C3H9F6N3O2V2 (P2221), (110) surface, ending in HF over HF and H2F, from the bulk band edges
functional: r2SCAN+U+rVV10
electron affinity: 3.59 eV